WC gives BaCaO6Zr2 (space group Cmmm, orthorhombic) a hole mass (harmonic mean over directions) of 1.253 m_e.

DFT (PBEsol) predicts that MgCdZn2O4 (space group P3m1) has a hole mass (harmonic mean over directions) of 0.480 m_e, a shear modulus (Hill average) of 29.22 GPa, a Young's modulus (Hill average) of 81.72 GPa, an elastic constant C11 of 178.4 GPa and an elastic constant C12 of 120.2 GPa.